compound  symmetry  method  hole effective mass along [010] [m_0]  hole mass along an axis tilted 11° from [101] [m_0]
C<sub>17</sub>H<sub>17</sub>O<sub>5</sub>P  P2<sub>1</sub>, no. 4  r2SCAN+rVV10  2.5  11